DFT (r2SCAN) predicts that the (101) surface of BaZnSe2 (space group P42/m) (4.3 Å film) has an EA of 2.65 eV.

hybrid DFT (HSE06) predicts that a PbO(100) slab (space group P2_12_12_1) (7.9 Å film) has an EA of 2.52 eV.

HISS gives a 2D slab of Hf2S3Te an EA of 4.82 eV.

HISS predicts that the (100) surface of Be2Y2SiO7 (space group P-421m) (7.3 Å film) has an EA of 1.18 eV.

hybrid DFT (HSE06) predicts that the (100) surface of Pb5Se2Te3 (space group Immm) (4.4 Å film) (remark: doubtful: the cells may differ in a second way, such as a distortion that only some of them made, so their differences needn't come from the stated change) has an EA of 3.30 eV.

r²SCAN+rVV10 gives an orthorhombic MnCsO4(001) slab (4.0 Å film) an EA of 5.00 eV.

BLYP gives a HgCd4S3Te2(010) slab (space group Cm) (6.5 Å film) an EA of 3.45 eV.

DFT (r2SCAN) predicts that a Ga2In2N3As(11-20) slab (space group P3m1) (7.1 Å film) has an EA of 4.51 eV.

v2-sregTM predicts that the (11-20) surface of AlB3P2As2 (space group P3m1) (8.4 Å film) has an EA of 4.54 eV.

TASK gives a SnPb2S3(110) slab (space group Pmmn) (11.7 Å film) an EA of 2.54 eV.

WC predicts that a PbMgS2(100) slab (space group C2/m) (22.5 Å film) has an EA of 3.12 eV.

DFT (r2SCAN) predicts that a MgCa2O3(010) slab (space group Immm) (11.6 Å film) has an EA of 0.90 eV.

DFT (r2SCAN) gives a BiKTe2(11-20) slab (space group R-3m) (9.0 Å film) an EA of 3.08 eV.

HISS gives a neutral Mn-on-Mg antisite in a sheet of Mg2MnCl6 (27-atom cell) an EA of 2.53 eV.

LDA+SOC gives a thin (010)-oriented layer of ZnBeSe2 (about 8 Å thick ({110} on the underlying cubic axes), with Te for the outermost Se) an EA of 3.56 eV.

DFT-PBEsol predicts that a Cd4MgS5(11-20) slab (space group R3m) (6.2 Å film) has an EA of 3.97 eV.